First-principles data

* Ru₃Pt(100) [Imm2], slab thickness = 4.1 Å: DFT (PBE) DOS near EF (about ±0.2 eV) 1.583 states/eV per atom
* ordered InTe₀.₅Se₀.₅ [Cm], atomically thin sheet, thickness of 2 layers: PET-MAD-S 1.6+D3(BJ) (machine-learned potential) energy of cleavage 0.3 J m⁻²
* ScZnAlO₄(112̄0) [R3m], slab thickness = 8.0 Å: DFT (PBE) ionization energy 5.7 eV
* Ca2AsH [P4/mmm], neutral As interstitial, 32-atom cell, from the pure elements: MACE-MPA-0 (machine-learned potential) formation energy E_f 1.0 eV
* ordered Mg₀.₅Cd₀.₅Te₀.₂₅Se₀.₇₅ [C2]: DFT (PBEsol) volumetric mass density 4.617 g/cc, nearest-neighbor distance averaged over all atoms 2.613 Å, lattice constant a 13.69 Å, lattice parameter b 6.120 Å, cell parameter along the c axis 6.117 Å, ∠(a, c) of the conventional cell 116.4 degrees
* orthorhombic LaScO3 [Pnma], neutral Sc vacancy, 40-atom cell, from the pure elements: DFT (r2SCAN) (remark: doubtful: it includes the strain energy of another functional's geometry) formation energy E_f 14.7 eV
* stishovite (SiO₂), (001) facet, slab thickness = 6.7 Å: DFT (PBEsol) γ_surf 3.0 J m⁻² [experiment: SiO2 (phase not stated): mean surface energy 0.3 J/m²]
* C, substitutional silicon impurity in a sheet, 1 out of 32: DFT (PBEsol) (remark: doubtful) conduction band minimum below the vacuum level 4.2 eV
* ordered Cd₀.₇₅Zn₀.₂₅Se [P4̄3m], zinc-site gold, 1 out of 4: PET-OMAD-S+D3(BJ) (machine-learned potential) energy of substitution 2.1 eV
* W2Mo2Se7Te [P3m1], neutral W-on-Mo antisite (site 1 of 2), 36-atom cell: HSE06@PBE theoretical maximum bandgap in the neighbourhood of the Fermi energy 1.081 eV, theoretical HOMO-LUMO gap 1.081 eV
* NiAs-type BiNi(101̄0) [P6₃/mmc], slab thickness = 14.2 Å: PW91 (remark: doubtful: it includes the strain energy of another functional's geometry) γ_surf 0.6 J m⁻²
* PtNiGeSi [P21/m], (010) surface, 5.3 Å film: optB88-vdW (remark: doubtful: it includes the strain energy of another functional's geometry) γ_surf 1.6 J m⁻²
* CoCuAl₂(110) [P4/mmm], slab thickness = 6.0 Å: PW91 (remark: doubtful: it includes the strain energy of another functional's geometry) γ_surf 1.5 J m⁻²
* Ti₃Se₄ [P6₃/m], selenium-site tellurium (4-fold site), 1 out of 16: DFT (PBEsol) energy of substitution 0.9 eV
* NiSi, (001) film, about 9 Å thick, with Fe for the outermost Ni: DFT (PBEsol) DOS near EF (about ±0.2 eV) 0.470 states/eV per atom, spin polarisation of the electronic states near the Fermi level 3.78 %, maximum site-projected spin moment 0.875 Bohr magnetons
* NiAl₅(100) [C2/m], slab thickness = 20.0 Å: DFT (r2SCAN) (remark: doubtful: it includes the strain energy of another functional's geometry) γ_surf 0.9 J m⁻²